Formula; Space group; Functional; Surface energy [J/m2]
(1 1 0) intermetallic CdSnBi2 surface; I-42d; r2SCAN+rVV10; 0.44